DFT results

rVV10 run on Sn2Ge3SeTe4 (space group R3m, rhombohedral), (11-20) biaxial strain, ε∥ = -2.4%, ε⊥ = 0 finished: minimum optical phonon frequency ω_min at the Γ point (imaginary modes negative) = 33.27 1/cm
SevenNet-l3i5 (machine-learned potential) run on VRh (space group Cmmm, orthorhombic), uniaxially strained by -0.8% along [001] finished: minimum optical phonon frequency ω_min at the Γ point (imaginary modes negative) = 75.75 1/cm
r2SCAN meta-GGA run on Sr2Ta2O7 (space group Cmcm), at 5 GPa finished: minimum optical phonon frequency ω_min at the Γ point (imaginary modes negative) = -56.84 1/cm, average high-frequency dielectric constant = 4.156, long-wavelength index of refraction (isotropic average) = 2.039
DFT (PBEsol) run on Cs4ZnSb2 (space group R-3m), on the lattice of Fr4ZnSb2 finished: minimum optical phonon frequency ω_min at the Γ point (imaginary modes negative) = 21.60 1/cm
PET-MAD-S 1.6 (machine-learned potential) run on In2GaAsPSb (space group Cm, monoclinic), sheared by +1.12% between the [100] and [010] axes finished: minimum optical phonon frequency ω_min at the Γ point (imaginary modes negative) = 54.20 1/cm
PET-OMat-S (machine-learned potential) run on CaPd2Sn (space group R-3m, rhombohedral), uniaxially strained by +1.5% along [1-100] finished: minimum optical phonon frequency ω_min at the Γ point (imaginary modes negative) = 71.18 1/cm
r2SCAN meta-GGA run on stannite-type Cu2HgSnTe4, (001) biaxial strain, ε∥ = +2.25%, ε⊥ = 0 finished: minimum optical phonon frequency ω_min at the Γ point (imaginary modes negative) = 37.64 1/cm
GFN1-xTB (tight binding) run on ZrSe3 (space group P21/m), +3% biaxial strain in the (001) plane finished: minimum optical phonon frequency ω_min at the Γ point (imaginary modes negative) = 51.41 1/cm
MACE-MPA-0 (machine-learned potential) run on ZrAgAl (space group P-6m2, hexagonal), uniaxially strained by -0.75% along [0001] finished: minimum optical phonon frequency ω_min at the Γ point (imaginary modes negative) = 93.30 1/cm
DFT (PBEsol) run on Sr2MnO4 (space group I4/mmm), +2.4% biaxial strain in the (100) plane, other dimensions held (remark: not the ground state) finished: minimum optical phonon frequency ω_min at the Γ point (imaginary modes negative) = -112.9 1/cm
r2SCAN meta-GGA run on MgCd3S2Se2 (space group R3m, rhombohedral), at a pressure of 6 GPa finished: minimum optical phonon frequency ω_min at the Γ point (imaginary modes negative) = 17.12 1/cm, average high-frequency dielectric constant = 5.432, long-wavelength index of refraction (isotropic average) = 2.331
SevenNet-l3i5+D3(BJ) (machine-learned potential) run on Mo2SSe2Te (space group Pm, monoclinic), (001) biaxial strain, ε∥ = +2%, ε⊥ = 0 finished: minimum optical phonon frequency ω_min at the Γ point (imaginary modes negative) = 78.19 1/cm
r2SCAN+D3(BJ) run on Hf2PtS6 (space group P-3m1, trigonal), uniaxially strained by -1% along [11-20] finished: minimum optical phonon frequency ω_min at the Γ point (imaginary modes negative) = 21.51 1/cm
rigid-ion Morse (force field) run on Sr5MgO6 (space group C2/m) finished: minimum optical phonon frequency ω_min at the Γ point (imaginary modes negative) = -53.79 1/cm
DFT (PBEsol) run on ZrTiNi2Ge4 (space group P4mm, tetragonal), at a pressure of 10 GPa finished: minimum optical phonon frequency ω_min at the Γ point (imaginary modes negative) = 108.7 1/cm
EAM (force field) run on Cu2Co2PtNi (space group P4/mmm, tetragonal), -0.5% (001) biaxial strain finished: minimum optical phonon frequency ω_min at the Γ point (imaginary modes negative) = 76.13 1/cm